Pt-Ni compound Pt3Ni5 (Cmmm, #65), neutral O_i center, 32-atom supercell by DFT-PBEsol => density of states within about 0.4 eV of the Fermi energy 1.507 states/eV per atom, spin polarisation near the Fermi level -38.75 %, maximum spin magnetic moment on a single atom 0.702 Bohr magnetons